Calculated properties

Q: What does DFT-PBE give for Hf2GeSi3N8 [No. 8]?
A: The cell volume per atom is 11 Å3/atom.

Task: estimate the DFT-PBE result for a (100) thin film of In6Al (thickness of about 12 Å, with substitution of the outermost In by Mg) (remark: doubtful).
Answer: density of electronic states g(E) within roughly 0.2 eV on either side of the Fermi level 0.419 states/eV per atom

Q: What does PBE+D3(BJ) give for a Sb_S center (site 1 of 3) in ordered ZrS1.5Te0.5 [No. 156] (biaxially strained by +3% in the ordered crystal's own (0001) plane, 1 out of 12)?
A: The a-axis lattice constant is 3.702 Å, the c-axis lattice parameter is 12.06 Å, the average distance from the dopant site to its 3 nearest neighbors is 2.868 Å and the volumetric strain based on volume per atom is -0.394 %.

Task: estimate the DFT-PBE result for Hf3Co2Ge3 [No. 63].
Answer: calculated VBM–CBM gap 0.0 eV

Q: What does SevenNet-0+D3(BJ) (machine-learned potential) give for the (001) surface of anatase-type ZrO2 [I41/amd] (8.1 Å film)?
A: The γ_surf is 1.3 J m⁻².
When ZrO2 (phase not stated) is measured, the mean surface energy is 0.6 J/m².

Q: What does AM05 give for Ba2HfO4 [No. 139] (remark: doubtful: it includes the strain energy of another functional's geometry)?
A: The E_form is -3.1 eV atom⁻¹.

Q: What does GFN1-xTB (tight binding) give for a Zn_Ag center in rock-salt silver(I) iodide (1 of 16 replaced)?
A: The calculated maximum bandgap in the neighbourhood of the Fermi energy is 0.823 eV and the calculated E_LUMO − E_HOMO is 0.000 eV.
Experiment gives undoped AgI (wurtzite, P63mc) a band gap of 2.8 eV (300 K).

Q: What does DFT-PBE give for a Vac_F[0] center (site 4 of 4) in aluminium fluoride (AlF3) [No. 63] (simulation box of 24 atoms)?
A: The average outward displacement of the defect's nearest neighbors is -0.024 Å and the maximum host-atom displacement is 0.083 Å.

Q: What does DFT-PBEsol give for the (010) facet of hafnium orthosilicate (HfSiO4) [No. 65] (13.0 Å slab)?
A: The EA is 5.7 eV.

Task: estimate the DFT-PBE result for the (100) facet of ordered Zr0.5Ti0.5Si [No. 11] (10.3 Å slab) (remark: doubtful: it includes the strain energy of another functional's geometry).
Answer: γ_surf 1.8 J m⁻²

Q: What does optB88-vdW give for a Vac_Si[0] center (site 6 of 7) in ordered Ge0.25Si1.75C [No. 156] (simulation box of 36 atoms)?
A: The density of electronic states g(E) within roughly 0.4 eV on either side of the Fermi level is 0.145 states/eV per atom.

Task: estimate the optB88-vdW result for a C_Ge center in GeSi2 [No. 164] (1 of 8 replaced) (remark: doubtful: it includes the strain energy of another functional's geometry).
Answer: ΔE_sub 1.7 eV